Calculated properties

According to HSE06 at r2SCAN's lattice, Al on Zn's site next to Al on Zn's site in ZnTe [F-43m] (charge 0, Cs symmetry) has an Al-Al bond distance at the defect in a 64-site cell with one k-point of 2.549 Å.